DFT results

crystal & symmetry & theory & result \\
\hline
Ba2BiAlSe5 & Cmc21 & r2SCAN+rVV10 & mean electron mass 0.54 electron masses \\
C7H9ClN4O2 & P-1 & r2SCAN+rVV10 & energy above hull 391 meV/atom; cohesive energy 4.52 eV/atom; density 1.68 g/cm³ \\